Calculated properties

* CaAl2HfO6 (space group P4/mmm): MACE-MPA-0+D3(BJ) (machine-learned potential) C44 127.8 GPa, Hill-averaged Poisson ratio 0.241, longitudinal sound speed in the polycrystalline material 7.652 km s⁻¹, transverse elastic wave velocity in the polycrystal 4.468 km s⁻¹, Debye temperature from elastic constants 690.2 K